Simulation summary

- vacancy-ordered double perovskite K$_2$SnCl$_6$ in Fm-3m, No. 225, uniaxial strain ε = -0.75% along [110]: PET-MAD-S 1.6 (machine-learned potential) energy relative to the unstrained cell 0.120 meV/atom, uniaxial stress, positive in tension -0.186 GPa
- AcCuF$_6$ in R-3m, No. 166: r2SCANh (remark: not the ground state) calculated band gap 2.94 eV
- AsCl5 in C2/m, at 0.5 GPa: TASK calculated band gap 1.90 eV
- MgAl$_2$SiO$_6$ in R3, No. 146: DFT (PBEsol) (remark: doubtful) hole mass (harmonic mean over directions) 2.570 m_e